{"formula": "Nb₆O₁₃", "sg": "C2/m", "case": "ISPIN = 1", "xc": "DFT-r2SCAN", "enthalpy of formation [eV atom⁻¹]": -2.8}